Calculated properties

1. interstitial O2 in an amorphous In–Ga–Zn oxide with atomic ratio In:Ga:Zn = 3:1:1, at the edge of a void, where it stays an S = 1 O2 molecule at net charge 0, neither O attached to a metal, electron chemical potential at the CBM, O2 gas reservoir: DFT-HSE06 (remark: a learned potential made the glass; not checked against measurements, and a related check on crystals missed; without dispersion; one site in one model) charged-state formation energy (q = 0) 0.90 eV, charged-state formation energy (q = -1) 1.09 eV, charged-state formation energy (q = -2) 0.92 eV
2. hexafluoroacetylacetone (enol) adsorbed on bare monoclinic ZrO2(-111), non-dissociative adsorption, θ = 0.75 nm⁻²: rev-vdW-DF2//r2SCAN+rVV10 (remark: not checked against measurements; at best metastable, as a reacted form is lower in r2SCAN+rVV10) binding energy to the surface (negative if bound) -1.94 eV
3. Cl-covered Si0.75Ge0.25(001) 2×1 surface, epitaxially strained by −1.0% to match Si, reaction SiH4(g) + Cl* → H* + SiH3Cl(g) (exchange with a surface group; the two bonds swap partners) at a surface Si atom, 2.36 nm² supercell: r2SCAN+rVV10 (remark: one random arrangement of the alloy) difference in zero-point energy between the transition state and the adsorbed state 0.01 eV, zero-point energy correction to the transition-state energy relative to the separated reactants 0.04 eV, change in the pre-reaction adsorption energy on including ZPE 0.03 eV, zero-point energy correction to the reaction energy from the separated reactants to the separated products 0.03 eV
4. amorphous In-Ga-Zn-O (In:Ga:Zn = 4:2:3), Zn atom (bonded to 4 O; 2.33 Å from the defect) at an O vacancy holding one H (charge -1; as H on metal; the missing O was bonded to 1 In, 1 Ga and 2 Zn; nearest metals In at 1.4 Å, In at 2.1 Å, In at 2.1 Å, Zn at 3.0 Å and Ga at 3.4 Å): HSE06 on r2SCAN geometries (remark: such values missed their lab check; a learned potential made the glass; metals trap two of the electrons, and in HSE06 such forms are almost never as stable as charge +1) ⁶⁷Zn NMR quadrupolar coupling parameter C_Q 32.1 MHz
5. Si substituting for Ir at the metastable form of the coincidence interface of IrAl(110) with O-terminated α-quartz SiO2(0001), one solute atom per 1.27 nm², matched at 10:6 surface cells, rotated by 0°, SiO2 strained by 1.4% and -0.6%: DFT-PBEsol (remark: not checked against measurements; an idealized interface, with no sites tried inside the SiO2; the partner has distorted; the clean interface may be only metastable) segregation energy at the most stable site, relative to a substitutional site in bulk IrAl (negative = favorable segregation) -5.70 eV
6. a-InGaZnO4 (cooling rate 270 K/ps), O atom (bonded to 2 In and 2 Zn at 2.03 to 2.15 Å), defect-free, melt-quenched sample 2: LAK on r2SCAN geometries (remark: such values missed their lab check; a learned potential made the glass) C_Q(¹⁷O) 3.94 MHz
7. amorphous In-Ga-Zn-O (In:Ga:Zn = 1:3:6), O atom (bonded to 1 Ga and 2 Zn; 3.09 Å from the defect) at interstitial H (charge +1; as a hydroxyl; nearest metals Zn at 2.4 Å, Ga at 2.5 Å, Zn at 2.6 Å, Zn at 2.8 Å and Zn at 2.9 Å): HSE06 on r2SCAN geometries (remark: such values missed their lab check; a learned potential made the glass) C_Q(¹⁷O) 4.02 MHz
8. reaction Mo(C6H6)2* → Mo(cyclo[CCHCHCHCHCH])(C6H6)* + H* on Si-terminated tetragonal MoSi2(112) precovered with 15.7 Si per nm², supercell area of 1.65 nm²: harmonic transition-state theory on optB88-vdW//rev-vdW-DF2 (remark: the same calculation in rev-vdW-DF2 missed its lab check on clean surfaces' barriers; the surface itself rearranges; the layer rearranges into a lower form than its reference; the search may have missed a lower arrangement of the layer; the layer is metastable; the barrier may be too low, as DFT didn't follow the whole path; no saddle, as the path falls straight to the products; may be too fast, as any rise to the separated fragments isn't counted) log10(kf/s⁻¹) at 200 °C 13.0, log10(kf/s⁻¹) at 300 °C 13.1, log10(kf/s⁻¹) at 400 °C 13.1, log10 of the fraction of gas-phase collisions with the surface that lead to reaction at 300 °C 0.0
9. P21/c-phase Hf0.5Zr0.5O2 with 6.25% of cation sites Al, 6.25% of cation sites Y and 3.12% of O sites vacant to compensate charge, zero pressure, one Hf14Zr14Al2Y2O62 SQS: r2SCAN+rVV10 CN_eff(Al) 5.2, average first-shell bond length of Al 1.913 Å, CN_eff(Hf) 6.5, average first-shell bond length of Hf 2.120 Å, CN_eff(Zr) 6.5, average first-shell bond length of Zr 2.129 Å
10. tungsten monocarbide in P-6m2, No. 187, isolated [2-1-10] nanowire with a diameter of 0.85 nm, made, modeled as a periodic W8C8 cell of 16 atoms: DFT-r2SCAN (remark: magnetic here, unlike the bulk, perhaps spuriously) average bond length change upon relaxation from the ideal cut -3.3 %, maximum transverse internuclear separation d_max in the wire 7.9 Å
11. amorphous In-Ga-Zn oxide (In:Ga:Zn = 3:1:2), In atom (bonded to 5 O; to 6 O without the defect; 2.39 Å from the defect) at an O vacancy holding one H (charge +1; as H on metal; the missing O was bonded to 4 In; nearest metals In at 2.0 Å, In at 2.3 Å, In at 2.4 Å, In at 2.4 Å and In at 3.4 Å): DFT-r2SCAN (remark: not checked against measurements; a learned potential made the glass; the structure isn't a minimum in HSE06; includes a lasting rearrangement of the glass; without the cell's charged background, about 0.2 eV higher per unit of positive charge; with the core hole its sign may differ) initial-state In 1s core-level shift (CLS) from the mean In binding energy in the defect-free film 0.56 eV, initial-state chemical shift of the In 1s XPS binding energy from the same atom's defect-free value 0.23 eV
12. gas-phase reaction BiH2(vinyl) → BiH3 + C2H2: ωB97M(2)//ωB97M-V (remark: not checked against measurements; a lower saddle may have been missed) one-step activation enthalpy at 298 K 288.1 kJ mol⁻¹
13. CH3C(CH3)O + O → CH3C(CH2)O + OH reaction with all species adsorbed on Mo(110): harmonic transition-state theory on RPBE//rev-vdW-DF2 log10 of the forward rate constant in site⁻¹ s⁻¹ at 200 °C and unit coverages -1.0, log10 of the forward rate constant in site⁻¹ s⁻¹ at 300 °C and unit coverages 1.4, log10 of the forward rate constant in site⁻¹ s⁻¹ at 400 °C and unit coverages 3.1, log10 of the reverse reaction rate per site in s⁻¹ at unit coverages and 300 °C 6.3
14. Ru(CH3C(CH)C(CH2)CH3) adsorbed on Ru(0001): rev-vdW-DF2 shortest Ru(adsorbate)–Ru(surface) bond length 2.31 Å, d(C_ads–Ru_surf), shortest 2.05 Å, d(H_ads–Ru_surf), shortest 1.91 Å, C–H bond length in the adsorbate 1.18 Å, max. C-C bond length (adsorbate) 1.52 Å, longest ruthenium-carbon bond length in the adsorbate 2.23 Å
15. aluminium in Fm-3m, No. 225, free-standing (111) slab, 0.69 nm thick,, 3 atomic layers thick, [1-21] transport direction, T = 300 K: DFT-r2SCAN (remark: not checked against measurements) ballistic Landauer conductance per unit width at μ − EF = -0.2 eV 10.3 G₀/nm, ballistic Landauer conductance per unit width at μ − EF = -0.1 eV 10.5 G₀/nm, ballistic Landauer conductance per unit width at μ − EF = +0.1 eV 11.5 G₀/nm, ballistic Landauer conductance per unit width at μ − EF = +0.2 eV 12.1 G₀/nm
16. polar orthorhombic (Pca21) ZrO2 with Sc on 6.25% of the cation sites and compensating vacancies on 1.56% of the O sites, (111) film at -1% biaxial strain, one quasi-random Zr30Sc2O63 cell, uniform polarization reversal through the tetragonal structure: r2SCAN+rVV10 mean anion–cation relative displacement 0.553 Å, effective charge per anion over the polarisation reversal path -1.98 e
17. polar orthorhombic (Pca21) ZrO2 with Cr on 6.25% of the cation sites and compensating vacancies on 1.56% of the O sites, σ = 0, Zr30Cr2O63 SQS (one configuration), monodomain, direction 1 = longest axis, direction 3 = +P defined from the fluorite structure: DFT (LDA) (remark: not checked against measurements) elastic stiffness coefficient c44 (Voigt notation) 81 GPa, elastic stiffness coefficient c55 (Voigt notation) 78 GPa, elastic stiffness coefficient c66 (Voigt notation) 120 GPa
18. ALD surface step SiH4* + Cl* → SiH3* + HCl* on Rh(111) with 4.0 nm⁻² of preadsorbed Cl, supercell area of 1.01 nm²: r2SCAN+rVV10//rev-vdW-DF2 (remark: not checked against measurements; an adsorbed state may be short-lived; it may split as it lands; the slab's lower magnetic state isn't used) ΔE of reaction with adsorbates at infinite separation -1.01 eV
19. Hf0.5Zr0.5O2:Mg (9.38 cat%) in the monoclinic P21/c phase with compensating V_O on 4.69% of sites, zero pressure, one Zr15Hf14Mg3O61 SQS: DFT-HSE06 mean static k value at fixed strain 17.2, smallest principal value of εr^S (static) 15.1, ε2^S (static, ε1^S ≤ ε2^S ≤ ε3^S, principal values) 17.9, ε_max^S (static, largest principal value) 18.5
20. β-trisilicon tetranitride, nearest-neighbor Si_N–V_N pair, net charge -1, electron spin 1/2, host N sites with 3 bonds to Si averaging 1.74 Å and 3 averaging 1.74 Å, symmetry close to C1: PBEsol on HSE06 geometries (remark: this charge is never the stable one) integrated spin density summed over all N sites 0.27 electrons, integrated spin density summed over all Si sites 0.73 electrons
21. the gas-phase dissociative ionization e⁻ + GeCl(OEt) → Ge(OEt) + Cl⁺ + 2 e⁻: PBE0-D3(BJ)//ωB97X-D3(BJ) (remark: not checked against measurements) minimum energy thermochemically required for the reaction at 0 K 17.27 eV
22. gaseous TaCl5(NH3), name: amminepentachlorotantalum: ωB97X-D3(BJ) shortest Ta–Cl bond length (central atom to ligand) 2.266 Å, largest Ta–Cl separation between centre and ligand 2.330 Å, r(Ta-N) 2.323 Å, min ∠Cl-Ta-Cl 89 degrees, widest angle at tantalum between two Ta–Cl bonds 164 degrees, smallest ∠(Cl–Ta–N) 81 degrees
23. bilayer PtS2 (parallel, AbC BcA stacking), stacking listed bottom to top, anions in uppercase: rev-vdW-DF2 with spin-orbit coupling (remark: not checked against measurements) valence band edge Ev relative to the upper vacuum level (at fractional position 0.27 along the line from Γ to K) -6.129 eV, VBM weight on layer 1 from the bottom 50 %, VBM weight on layer 2 from the bottom 50 %, conduction-band minimum E_CBM at fractional position 0.50 along Γ→M, with the vacuum level above set to zero -4.938 eV, contribution of layer 1 from the bottom to the conduction band minimum 50 %, contribution of layer 2 from the bottom to the conduction band minimum 50 %
24. aqueous cleavage of the Si-O bond of Si(OSi(OH)3)(OH)2-OSi(OH)3 (a cluster model of SiO2) by water, 3 additional explicit water molecules, pure water, associative mechanism: r2SCAN-D4/SMD//B3LYP-D4 (remark: this method missed its lab check; in ωB97M-V/SMD it lies below a neighboring minimum, so is no barrier from that side; a structure keeps a stray imaginary mode) TS3 free energy vs. free reactants (Si-O bond rupture, 25 °C) 63.7 kJ mol⁻¹
25. aqueous Zr(OH)2F-OZr(OH)3 + HF reaction (Zr–O cleavage, ZrO2 cluster model), 3 additional explicit water molecules, 1 M etchant, alternative to the lowest pathway found, incoming group binds to the metal first: LC-ωPBE-D3(BJ)/SMD//B3LYP-D4 (remark: this method missed its lab check; the metal has fewer neighbors than in many solids, so may react far more easily than its film; the metal may hold too few waters; ωB97M-V's barriers on metals are below measured ones; forms with a further bridge, which can be much lower, were left out) maximum Gibbs energy rise from the reactants or any minimum to a later transition state at 25 °C 49.6 kJ mol⁻¹
26. gaseous SnCl2(OMe2), name: dichloro(dimethyl ether)tin: binary-encounter-Bethe (BEB) theory on Hartree-Fock orbitals with an ωB97M-V threshold (remark: not checked against measurements) peak electron-impact total ionization cross section (TICS) 17.1 Å², electron kinetic energy at the ionisation cross-section peak (E_peak) 70 eV
27. one Al atom on substrate-free monolayer 1H-MoTe2 with one vacant Mo site, adatom binding site, substrate supercell of 62 atoms: r2SCAN+rVV10 highest occupied eigenvalue aligned to the electrostatic vacuum potential on the atom's side -5.04 eV, LUMO energy relative to the vacuum level on the atom's side -4.56 eV
28. Ag_W defect 4.6 Å below the W(100) surface: r2SCAN+rVV10 on rescaled rev-vdW-DF2 geometries (remark: the same calculation in rev-vdW-DF2 missed its lab check on pure metals) substitution energy of Ag for W relative to bulk Ag and bulk W 2.76 eV
29. ruthenium monoaluminide in Pm-3m, No. 221, Ta_Ru: RPBE + defect scattering theory (remark: not checked against measurements; may not be converged with the cell's size) dilute-limit defect resistivity per at.% 7.72 μΩ cm per at.%
30. Li2Tl in Cmcm, No. 63, at the r2SCAN equilibrium geometry, lattice constants ordered a < c < b: PBEsol + Boltzmann transport with a constant relaxation time (remark: the same calculation in r2SCAN missed its lab check on Hall coefficients for a constant mean free path) ordinary low-field Hall coefficient RH for B ∥ a at 295 K (negative for electrons) 1.61 ×10⁻¹⁰ m³/C, ordinary Hall effect (OHE) coefficient in a weak b-axis magnetic field at 295 K (negative for electrons) 0.973 ×10⁻¹⁰ m³/C, 295 K low-field ordinary Hall coefficient (B along c, electrons negative, holes positive) 1.06 ×10⁻¹⁰ m³/C, low-field ordinary Hall constant at 295 K, averaged over field directions (positive if hole-like) 1.21 ×10⁻¹⁰ m³/C
31. adsorbed Si atom on Ru/Si-terminated RuSi(211) (CsCl type), ideal truncation of the bulk crystal: RPBE (remark: not checked against measurements; this ideal face wouldn't be stable in equilibrium) ΔEf^eff vs. stoichiometric bulk at 300 °C -0.70 eV
32. Ag at the Cu(001)/TiN(001) coincidence interface, solute replacing Cu, d = 3.0 Å from the interface plane, solute density 1/0.83 nm⁻², coincidence cell 13:9, twist 33.7°, ε(TiN) = 1.5%, 1.5%: DFT-r2SCAN (remark: not checked against measurements; an idealized interface, with no sites tried inside the TiN) E_seg relative to a substitutional site in bulk Cu (negative if bound) -0.28 eV